Computed values

* Sc(CH3C(O)CHC(CH2)O)(acac) adsorbed on Al/Sc-terminated Al3Sc(111), acac: acetylacetonate: optB88-vdW//rev-vdW-DF2 (remark: the same calculation in rev-vdW-DF2 missed its lab check) formation energy ΔEf with respect to solid scandium and gaseous CH4, H2O and H2 3.98 eV